Li2CdSiSe2STe [Cm]
functional: HSE12
remark: doubtful: it includes the strain energy of another functional's geometry
mixing energy relative to Li2CdSiSe3Te and Li2CdSiS3Te in the Cm structure: -3.328 meV/atom

Li2CdSiSeS2Te [P1]
functional: DFT-HSE06
remark: doubtful: it includes the strain energy of another functional's geometry
mixing energy relative to Li2CdSiSe3Te and Li2CdSiS3Te in the Cm structure: -2.334 meV/atom